DFT results

We ran Boltzmann equation in PET-MAD, on a structure that the potential relaxed and DFT didn't on V2O5 [P2_1/m] (temperature: 300) and found that its κ-weighted median phonon MFP (MLIP, BTE, 300 K) is 8.4 nm.